DFT results

an O vacancy with added 2 F near the interface of orthorhombic Hf0.5Zr0.5O2(100) on amorphous Al2O3, 0.0 Å into the amorphous Al2O3 from interface 1; TASK (remark: one site in one model; the glass itself may hold the carrier; includes a wider rearrangement of the stack; involves a charge at which the stack's own anions bond to each other; the same calculation in HSE06 missed its lab check); trap energy above the o-Hf0.5Zr0.5O2 valence band maximum, +2/0 transition: 0.66 eV
excess hydrogen atom in a-W36Si14N50, in one cell, at the highest saddle of the easiest endless path, with nearby atoms Si 1.63, W 1.76, N 2.09 Å away; r²SCAN (remark: a learned potential made the glass); ν_imag of H, frozen host, lowest of three modes: 479 1/cm; second-highest of the three vibrational frequencies of H in the frozen host: 1445 1/cm; highest of the three H vibrational frequencies with host atoms fixed: 1845 1/cm
amorphous ternary oxide containing gallium and zinc in a mole ratio of 1 to 5, 10 O atoms (those within 4 Å of the defect) at an O vacancy (charge 0; the missing O was bonded to 1 Ga and 2 Zn; nearest metals Zn at 1.6 Å, Zn at 1.6 Å, Ga at 2.4 Å, Zn at 2.7 Å and Zn at 2.8 Å); r²SCAN (remark: not checked against measurements; a learned potential made the glass); average defect-induced change in the initial-state O 1s binding energy of the same atoms: 0.02 eV
clean GaN(10-10), ordered monolayer of the sulfonic acid C8H18O3S (R-SO3H → RSO3* + H*, R = octyl, H* on a surface anion), areal density 2.43 nm⁻², 2-molecule supercell; rev-vdW-DF2 (remark: this kind of calculation missed its lab check; such changes were mostly too negative); work function change upon coating (vacuum level shift, no band bending): -0.11 eV